Ca2Mg2ThGe3O12 (I-42d)
functional: r²SCAN
bulk elastic modulus: 135 GPa

Ga8SbAs7 (F-43m)
functional: r²SCAN
bulk elastic modulus: 69 GPa

W7MoSe16 (P-6m2)
functional: r2SCAN+rVV10
bulk elastic modulus: 52 GPa

hexagonal Mg2Fe3Ni9P7 (P-6, no. 174)
functional: r²SCAN
bulk elastic modulus: 155 GPa

orthorhombic BaSc2TeSe2S (Cmcm, no. 63)
functional: r²SCAN
bulk elastic modulus: 57 GPa

rhombohedral PuB6O12 (R-3, no. 148)
functional: r2SCAN+rVV10
bulk elastic modulus: 53 GPa

monoclinic Gd8Ta7WO32 (C2, no. 5)
functional: r²SCAN
bulk elastic modulus: 160 GPa

hexagonal Al5C3N (P63mc, no. 186)
functional: r²SCAN
bulk elastic modulus: 176 GPa